Calculated properties

- orthorhombic Cu2GeTe3 (Cmc2_1, no. 36): r²SCAN+D3(BJ) calculated bandgap energy 0.00 eV